HSEsol+SOC gives HfIrAgSn (space group I-4m2) a computed direct band gap of 1.412 eV. rVV10 predicts that In3Ga5Se5S3 (space group P3m1) (at 4 GPa) has a computed direct band gap of 0.441 eV. DFT (PBEsol) predicts that LaOH (space group R-3m) has a computed direct band gap of 3.419 eV. hybrid DFT (HSE06) predicts that Ba3Sr3P3ICl2 (space group Cm) has a computed direct band gap of 2.193 eV.